cubic TiCaO$_3$ [Pm$\bar{3}$m, cubic] by DFT-LDA -> computed band gap 1.9 eV [expt.: TiCaO3 (perovskite, Pnma): band gap 3.49 eV (commercial sample)]
SnAgBa [Imm2, orthorhombic] by HSE06 hybrid DFT -> computed band gap 0.0 eV
ScCuSnS₃ [P2₁/m], keeping the YCuSnS₃ lattice by r2SCAN meta-GGA -> lowest optical phonon at the zone centre (negative if imaginary) 53.97 cm⁻¹
Al$_3$GaN$_3$As [P3m1, trigonal], (0001) biaxial strain, ε = -2.4% by HSE06 hybrid DFT -> computed band gap 0.0 eV
MnIrCoSi [F-43m], at 12 GPa by GGA-PBEsol -> net moment 1.2 μB per atom
VAlO$_4$ [Cmcm, orthorhombic] by PBEsol+U -> volume 11 Å³ per atom
4H hexagonal Ag, +2.4% uniaxial deformation along [11$\bar{2}$0] by r2SCAN meta-GGA -> mean transverse strain -0.813 %
CsH$_2$PO$_3$S [Cm, monoclinic] by GGA-PBEsol (remark: without LO-TO splitting) -> top optical phonon 2404 cm⁻¹